We ran G0W0 with the Bethe-Salpeter equation (from r2SCAN) on B<sub>6</sub>Ba<sub>2</sub>CaO<sub>12</sub> (R-3, #148) and found that its energy of the lowest direct exciton by G0W0 and the Bethe-Salpeter equation is 7.45 eV and its calculated binding energy of the exciton that the optical gap counts is 1.06 eV.
When CrNaO<sub>2</sub> (R3m, #160) is calculated with r2SCAN+U, the density is 4.31 g/cm³ and the energy above competing phases is 44 meV/atom.
When monoclinic Cu2SiS3 (Cc) is calculated with GGA-PBE, the net moment is 0.00 μB per atom.
When IrMg<sub>2</sub>Ni (Fm-3m, #225) is calculated with r²SCAN, the density is 8.75 g/cm³, the cohesive energy is 4.05 eV/atom and the states at Fermi level is 0.40 per eV per atom.
When Na5VO4(SO4) (Pc) is calculated with r²SCAN, the net moment is 0.00 μB per atom.
We ran r2SCAN+U+rVV10 on F<sub>4</sub>MgMn (I4<sub>1</sub>md, #109) and found that its energy of formation is -3.39 eV per atom.
When AlMoNaO<sub>5</sub> (C2/c, #15) is calculated with GGA-PBE, the energy of formation is -2.24 eV per atom.
We ran r²SCAN on FeGeMg (Pnma, #62) and found that its largest atomic moment is 2.73 μB, its magnetisation is 0.00 T, its size of the spin polarisation at Fermi level is 0.0 % and its lead of parallel spins over the best other order is -132.8 meV per magnetic atom.